First-principles data

Q: What does hybrid DFT (HSE06) give for a (100)-oriented CaRbCl3 surface [P4/mbm] (thickness t = 11.0 Å)?
A: The ionization potential (IP) is 7.99 eV.

Task: estimate the DFT (LDA) result for N substituting for S (5-fold site) in SnGe3S2Te2 [Pm] (1 in 8) (remark: doubtful: it includes the strain energy of another functional's geometry).
Answer: substitution energy 1.45 eV

Task: estimate the DFT (LDA) result for S(Se) (next to 2 Ca and 4 La) in La3CaSe4 [Cmmm] (sublattice concentration 1/16) (remark: doubtful: it includes the strain energy of another functional's geometry).
Answer: substitution energy -0.49 eV

Task: estimate the DFT (r2SCAN) result for Al(Co) in CoCs2F6 [Fm-3m] (sublattice concentration 1/4).
Answer: length of lattice vector a 8.888 Å, mean dopant–neighbour distance over the 6 closest atoms 1.819 Å and per-atom volume change ΔV/V_0 -0.756 %